## gas-phase reaction CH3C(CH2)OH → CH2CCH2 + H2O
optB88-vdW//PBE0-D3(BJ) results
remark: not checked against measurements
ΔH_rxn at 298 K: 114.0 kJ mol⁻¹

## the gas-phase reaction CH3NC(CH3)NCH2 → CH3NCCH2 + CH2NH
rev-vdW-DF2//PBE0-D3(BJ) results
remark: not checked against measurements
ΔH_rxn at 298 K: 122.0 kJ mol⁻¹

## the gas-phase reaction MoOCl4 + Si(NH2)(OSiH3)3 → MoO(NH2)Cl3 + SiCl(OSiH3)3, second reactant: a molecular model of an amino group on oxide; surface modeled: silicon oxynitride
CCSD(T)//ωB97X-D3(BJ) results
remark: not checked against measurements
heat of reaction ΔH at 298 K: -20.1 kJ mol⁻¹

## bimolecular gas-phase exchange CoCl2 + Al(CH3)3 → Co(CH3)Cl + Al(CH3)2Cl
ωB97M-V//ωB97X-D3(BJ) results
remark: not checked against measurements
heat of reaction ΔH at 298 K: -5.2 kJ mol⁻¹
Gibbs free energy of the products relative to the reactants at 100 °C and 1 bar: -11.0 kJ mol⁻¹
Gibbs free energy of the products relative to the reactants at 200 °C and 1 bar: -12.9 kJ mol⁻¹
Gibbs free energy of the products relative to the reactants at 300 °C and 1 bar: -14.9 kJ mol⁻¹
Gibbs free energy of the products relative to the reactants at 400 °C and 1 bar: -16.9 kJ mol⁻¹